DFT results

Crystal  Space group  Method  Result
Ti2NiO5  Cmcm  r2SCAN+U shifted to the HSE06 gap  refractive index n_a at 589 nm 2.27; index of refraction for b-polarized light (589 nm) 2.39; RI at 589 nm (along c) 2.26
Ca2AsN3  Cmce  r2SCAN shifted to the HSE06 gap  refractive index n_a at 589 nm 2.21; index of refraction for b-polarized light (589 nm) 2.33; RI at 589 nm (along c) 2.30
Tl3CoBr5  I4/mcm  r2SCAN+U+rVV10 shifted to the HSE06 gap  refractive index for 589 nm light polarised normal to the c axis 2.26; RI at 589 nm (along c) 2.21
C4H10Co2Cs2O12P4  P2_1/c  r2SCAN+rVV10 shifted to the HSE06 gap  index of refraction for b-polarized light (589 nm) 1.58; 589 nm refractive index along an indicatrix axis inclined at 16° to a 1.59; refractive index at 27° from [001] at a wavelength of 589 nm 1.60
RbYP2O7  P21/c  r2SCAN shifted to the HSE06 gap  589 nm refractive index along an indicatrix axis inclined at 15° to a 1.56; index of refraction for b-polarized light (589 nm) 1.58; refractive index at 30° from [001] at a wavelength of 589 nm 1.58
Pb2SICl  P3m1  r2SCAN shifted to the HSE06 gap with spin–orbit coupling  refractive index for 589 nm light polarised normal to the c axis 2.98; RI at 589 nm (along c) 3.04
SnAuF6  P-1  r2SCAN+rVV10 shifted to the HSE06 gap  principal refractive index at 589 nm (57° from b) 1.57; 589 nm refractive index along an indicatrix axis inclined at 27° to a 1.67; refractive index at 13° from [001] at a wavelength of 589 nm 1.69
Ba2PbSi2O10S  Pnma  r2SCAN shifted to the HSE06 gap  refractive index n_a at 589 nm 1.76; index of refraction for b-polarized light (589 nm) 1.76; RI at 589 nm (along c) 1.74